DFT results

With CCSD(T)//ωB97X-D3(BJ), we obtain for the gas-phase dissociative electron attachment e⁻ + AlMe3(NHMe2) → AlMe3⁻ + HNMe2 (remark: not checked against measurements) a thermochemical threshold energy at 0 K of 1.26 eV.
Calculations on the gas-phase dissociative ionization e⁻ + Ru(CO)2(PMe3) → Ru(CO)2 + PMe3⁺ + 2 e⁻ with B2GP-PLYP-D3(BJ)//ωB97X-D3(BJ) (remark: not checked against measurements) yield a thermochemical threshold energy at 0 K of 9.83 eV.
Calculations on the reaction HCNH(g) + e⁻ → HCN⁺(g) + H⁻(g) + e⁻ (parent molecule: iminomethyl radical) with CCSD(T)//ωB97X-D3(BJ) (remark: not checked against measurements) yield a thermochemical threshold energy at 0 K of 13.54 eV.
Calculations on the gas-phase dissociative electron attachment e⁻ + Rh(NMe2)3 → Rh(NMe2)2 + NMe2⁻ with B2GP-PLYP-D3(BJ)//ωB97X-D3(BJ) (remark: not checked against measurements) yield a thermochemical threshold energy at 0 K of 2.28 eV.
Calculations on the gas-phase ion-pair formation e⁻ + PH(iPr) → P(iPr)⁺ (rearranged) + H⁻ + e⁻ with r2SCAN-D4//ωB97X-D3(BJ) (remark: not checked against measurements) yield a thermochemical threshold energy at 0 K of 10.41 eV.
With PBE0-D3(BJ)//ωB97X-D3(BJ), we obtain for the gas-phase dissociative electron attachment e⁻ + TiF4(SMe2) → TiF3(SMe2) + F⁻ (remark: not checked against measurements) a thermochemical threshold energy at 0 K of 2.08 eV.
With PBE0-D3(BJ)//ωB97X-D3(BJ), we obtain for gas-phase dissociative attachment (e + Cu(NH$_{2}$)$_{2}$ → NH$_{2}$⁻ + Cu(NH$_{2}$)) (remark: not checked against measurements; the double hybrid and the other functionals disagree) a thermochemical threshold energy at 0 K of 2.26 eV.
With ωB97M-V//ωB97X-D3(BJ), we obtain for the gas-phase dissociative electron attachment e⁻ + SnH3(OH) → SnH2(OH)⁻ + H (remark: not checked against measurements) a thermochemical threshold energy at 0 K of 1.07 eV.
With B2GP-PLYP-D3(BJ)//ωB97X-D3(BJ), we obtain for the gas-phase dissociative ionization e⁻ + GeCl2(OMe2) → GeCl2⁺ + Me2O + 2 e⁻ (remark: not checked against measurements) a thermochemical threshold energy at 0 K of 10.80 eV.
With PBE0-D3(BJ)//ωB97X-D3(BJ), we obtain for the gas-phase ion-pair formation e⁻ + MoCl(OMe) → Mo(OMe)⁺ + Cl⁻ + e⁻ (remark: not checked against measurements) a thermochemical threshold energy at 0 K of 7.93 eV.
With ωB97M-V//ωB97X-D3(BJ), we obtain for gas-phase negative ion formation via e⁻ + RuClBr$_{3}$ → RuBr$_{3}$ + Cl⁻ (remark: not checked against measurements) a thermochemical threshold energy at 0 K of -1.12 eV.
With CCSD(T)//ωB97X-D3(BJ), we obtain for the reaction CFClI(g) + e⁻ → CClI⁺(g) + F⁻(g) + e⁻ (remark: not checked against measurements) a thermochemical threshold energy at 0 K of 9.42 eV.